Simulation summary

[PBE+U] Ca3CrNiO6 (C2/c, No. 15): calculated k-mesh bandgap (can be wider than the actual bandgap, values under 0.1 eV given as 0) = 0.30 eV
[PBE+U] SnNiSbF7 (Cmcm, No. 63): calculated k-mesh bandgap (can be wider than the actual bandgap, values under 0.1 eV given as 0) = 0.00 eV
[PBE] TbMn4Al8 (I4/mmm, No. 139) (remark: 4f levels left out): calculated k-mesh bandgap (can be wider than the actual bandgap, values under 0.1 eV given as 0) = 0.00 eV
[PBE+U] PbCr4O9 (P2/c, No. 13): calculated k-mesh bandgap (can be wider than the actual bandgap, values under 0.1 eV given as 0) = 0.46 eV
[r2SCAN] CsPtCoF5 (Imma, No. 74): calculated k-mesh bandgap (can be wider than the actual bandgap, values under 0.1 eV given as 0) = 1.23 eV
[r2SCAN] CoPbGe2O7 (Cmcm, No. 63): calculated k-mesh bandgap (can be wider than the actual bandgap, values under 0.1 eV given as 0) = 0.96 eV
[PBE] SrErMn10 (Pmmm, No. 47) (remark: 4f levels left out): calculated k-mesh bandgap (can be wider than the actual bandgap, values under 0.1 eV given as 0) = 0.00 eV
[PBE+U] Sr4Co2O7 (Cmce, No. 64): calculated k-mesh bandgap (can be wider than the actual bandgap, values under 0.1 eV given as 0) = 0.90 eV